Computed values

FeGa<sub>6</sub>Ge<sub>2</sub> (space group P-62m) / r²SCAN / enthalpy of formation: 0.15 eV atom⁻¹
Cr<sub>7</sub>Pb (space group I4/mmm) / AM05 (remark: doubtful) / magnetic moment per atom: 0.24 Bohr magnetons per atom
Na2Ba2UO2S4 (space group P-1), +2.4% uniaxial strain along [001] / DD-r2SCANH / theoretical minimum vertical band gap: 3.344 eV
rock-salt NiO, spin-paired calculation / LDA / D(E) averaged from about 0.4 eV below to about 0.4 eV above E<sub>F</sub>: 0.974 states/eV per atom
HfNbS<sub>4</sub> (space group P-3m1), uniaxial [1-100] strain of +1.6% / r2SCAN+rVV10 / mean ε<sub>trans</sub>: -0.308 %
BaNi<sub>4</sub>O<sub>8</sub> (space group R-3m) / PBEsol+DMFT / theoretical electronic band gap: 0.65 eV
TiRu<sub>2</sub>Ni (space group P4/mmm) / WC (remark: doubtful: it includes the strain energy of another functional's geometry) / enthalpy of formation: -0.30 eV atom⁻¹
CrOBrCl<sub>3</sub> (space group P1), lattice parameters set to MoOBrCl<sub>3</sub> values / HSE / magnetic moment per atom: 0.00 Bohr magnetons per atom
CrWN2 (space group Pmm2), +0.8% biaxial strain in the (001) plane / r²SCAN / distance from W to its farthest first-shell neighbor: 2.150 Å / relative change in the (001) interplanar spacing: -0.490 %
RbKNaAs (space group P6<sub>3</sub>mc) / LDA (remark: doubtful: the gap is so narrow that the bands may be inverted) / electron effective mass m*: 0.09 mₑ
Zr<sub>3</sub>Ni<sub>4</sub>Ge<sub>4</sub> (space group Immm), +2.4% equibiaxial strain in (001), other strain components zero / GGA-PBEsol / D(E) averaged from about 0.4 eV below to about 0.4 eV above E<sub>F</sub>: 0.459 states/eV per atom / energy relative to the unstrained structure: 19.51 meV atom⁻¹ / average in-plane normal stress (+ tensile, − compressive): 8.536 GPa
TiMoNi4Ag2 (space group P-4m2) / r²SCAN / volume: 13.5 Å³/atom
BaScAgSe3 (space group P21/m) / WC / electron effective mass m*: 0.53 mₑ
Pd2MnGa (space group Fm-3m), on the lattice of Co2MnGa / r²SCAN / magnetic moment per atom: 0.99 Bohr magnetons per atom
Mo5Ag3 (space group Cmm2) / HSE (remark: doubtful: it includes the strain energy of another functional's geometry) / enthalpy of formation: 0.34 eV atom⁻¹
Ag<sub>2</sub>ZnSnSe<sub>2</sub>Te<sub>2</sub> (space group C2) / PET-OMat-S (machine-learned potential) / frequency of the lowest Γ-point optical mode (negative values denote imaginary frequencies): 30.01 cm-1